DFT results

[DFT (r2SCAN)] TiSi2 (titanium disilicide) (Fddd), Br interstitial, Br takes a site of Si and pushes that atom out, under 1 bar of Br2, if no compound forms (remark: not checked against measurements): common logarithm of the equilibrium Br-to-host atom ratio in solid solution at 100 °C = -58.6, common logarithm of the equilibrium Br-to-host atom ratio in solid solution at 400 °C = -34.6, common logarithm of the equilibrium Br-to-host atom ratio in solid solution at 800 °C = -23.5
[DFT (r2SCAN)] Ru (P63/mmc), Br trapped at a vacancy, vacancies in equilibrium, under 1 bar of Br2, if no compound forms (remark: not checked against measurements): common logarithm of the equilibrium Br-to-host atom ratio in solid solution at 100 °C = -59.0, common logarithm of the equilibrium Br-to-host atom ratio in solid solution at 400 °C = -34.3, common logarithm of the equilibrium Br-to-host atom ratio in solid solution at 800 °C = -22.8
[RPBE on rescaled r2SCAN geometries] NiAl (nickel monoaluminide) (Pm-3m), Br interstitial, under 1 bar of Br2, if no compound forms (remark: not checked against measurements; the small cell strains the interstitial, raising its energy): common logarithm of the equilibrium Br-to-host atom ratio in solid solution at 100 °C = -102.9, common logarithm of the equilibrium Br-to-host atom ratio in solid solution at 400 °C = -59.0, common logarithm of the equilibrium Br-to-host atom ratio in solid solution at 800 °C = -38.5